Simulation summary

a shorted Hf$_{0.5}$Zr$_{0.5}$O$_2$ FeCAP (Pca21 phase, (001) orientation) with RuAl(110) on both sides (8 cation planes thick, ordered alloy, CsCl-type RuAl strained to fit the film, abrupt single-domain model, polarization counted from cubic fluorite, with 1/2 O removed and 1/2 N added for each outermost cation at its top interface, polarized away from the top interface, at the interface that the polarization points toward) was studied in r2SCAN+rVV10 (remark: not checked against measurements; the film reconstructed here), where its density of atomic contacts across the interface between film-side Zr and electrode-side Ru equals 8.8 per nm², its min. contact length (film Zr to electrode Ru) equals 2.51 angstrom, its average Zr(film)–Ru(electrode) contact distance equals 3.15 angstrom, its density of atomic contacts across the interface between film-side Hf and electrode-side Ru equals 7.6 per nm², its min. contact length (film Hf to electrode Ru) equals 2.58 angstrom and its average Hf(film)–Ru(electrode) contact distance equals 3.11 angstrom.